Computed values

Mn5Ga3 in Cmmm
functional: r2SCAN+DMFT at 600 K with a fixed double counting, paramagnetic
PM-state E$_{gap}$ (DMFT): 0.0 eV
maximum root-mean-square z component of the instantaneous local moment in DMFT: 3.30 μB
maximum single-axis long-lived local moment of the paramagnetic phase from DMFT: 2.97 μB

Ge1 Pd1 Ti1 in Pnma, #62
functional: r2SCAN+DMFT at 600 K with a fixed double counting, paramagnetic
PM-state E$_{gap}$ (DMFT): 0.0 eV
instantaneous on-site magnetic moment m$_{inst}$ (DMFT): 1.589 μB
DMFT persistent local moment: 0.09 μB

Cr2 S4 Ti1 in C2/m, #12
functional: PBEsol+DMFT at 600 K with a fixed double counting, paramagnetic
PM-state E$_{gap}$ (DMFT): 0.0 eV
maximum root-mean-square z component of the instantaneous local moment in DMFT: 3.55 μB
DMFT persistent local moment: 3.33 μB

Co1 Fe7 in Im$\bar{3}$m, #229, double counting: fixed, bands: r2scan, kelvin: 600
functional: r2SCAN+DMFT at 600 K with a fixed double counting, paramagnetic
PM-state E$_{gap}$ (DMFT): 0.0 eV
maximum single-axis long-lived local moment of the paramagnetic phase from DMFT: 1.95 μB
maximum root-mean-square z component of the instantaneous local moment in DMFT: 2.42 μB

Co2 Fe5 in R$\bar{3}$m, #166
functional: PBEsol+DMFT at 600 K with a fixed double counting, paramagnetic
PM-state E$_{gap}$ (DMFT): 0.0 eV
maximum root-mean-square z component of the instantaneous local moment in DMFT: 2.59 μB
maximum single-axis long-lived local moment of the paramagnetic phase from DMFT: 2.25 μB

Al5 Ni1 Y1 in Cmcm, #63, double counting: fixed, bands: r2scan, kelvin: 600
functional: r2SCAN+DMFT at 600 K with a fixed double counting, paramagnetic
PM-state E$_{gap}$ (DMFT): 0.0 eV
mass enhancement m*/m from DFT+DMFT: 1.02
γ$_{DMFT}$ per f.u.: 8.8 mJ/(mol K²)
maximum single-axis long-lived local moment of the paramagnetic phase from DMFT: 0.01 μB
maximum root-mean-square z component of the instantaneous local moment in DMFT: 0.91 μB

C3 Nb1 Ti2 in P$\bar{3}$m1, #164, double counting: fixed, bands: pbesol, kelvin: 600
functional: PBEsol+DMFT at 600 K with a fixed double counting, paramagnetic
PM-state E$_{gap}$ (DMFT): 0.0 eV
mass enhancement m*/m from DFT+DMFT: 1.06
γ$_{DMFT}$ per f.u.: 4.2 mJ/(mol K²)
DMFT persistent local moment: 0.08 μB
instantaneous on-site magnetic moment m$_{inst}$ (DMFT): 1.644 μB

Mn2Ga3 in P-3m1, double counting: fixed, bands: r2scan, kelvin: 600
functional: r2SCAN+DMFT at 600 K with a fixed double counting, paramagnetic
PM-state E$_{gap}$ (DMFT): 0.0 eV
maximum single-axis long-lived local moment of the paramagnetic phase from DMFT: 2.70 μB
maximum root-mean-square z component of the instantaneous local moment in DMFT: 3.10 μB

CuZrTiS4 in Imma
functional: PBEsol+DMFT at 600 K with a fixed double counting, paramagnetic
PM-state E$_{gap}$ (DMFT): 0.0 eV
mass enhancement m*/m from DFT+DMFT: 1.34
γ$_{DMFT}$ per f.u.: 13.4 mJ/(mol K²)
maximum root-mean-square z component of the instantaneous local moment in DMFT: 1.53 μB
maximum single-axis long-lived local moment of the paramagnetic phase from DMFT: 0.40 μB

B2 Ge1 Mn5 in I4/mcm, #140
functional: r2SCAN+DMFT at 600 K with a fixed double counting, paramagnetic
PM-state E$_{gap}$ (DMFT): 0.0 eV
DMFT persistent local moment: 1.58 μB

B2 Gd1 Ni2 in C2/c, #15
functional: r2SCAN+DMFT at 600 K with a fixed double counting, paramagnetic
PM-state E$_{gap}$ (DMFT): 0.0 eV
mass enhancement m*/m from DFT+DMFT: 1.11
γ$_{DMFT}$ per f.u.: 5.5 mJ/(mol K²)
maximum root-mean-square z component of the instantaneous local moment in DMFT: 1.04 μB
maximum single-axis long-lived local moment of the paramagnetic phase from DMFT: 0.05 μB

Fe3GaSi2 in P-3m1, double counting: fixed, bands: pbesol, kelvin: 600
functional: PBEsol+DMFT at 600 K with a fixed double counting, paramagnetic
PM-state E$_{gap}$ (DMFT): 0.0 eV
mass enhancement m*/m from DFT+DMFT: 1.33
γ$_{DMFT}$ per f.u.: 10.8 mJ/(mol K²)
maximum single-axis long-lived local moment of the paramagnetic phase from DMFT: 0.14 μB
maximum root-mean-square z component of the instantaneous local moment in DMFT: 1.60 μB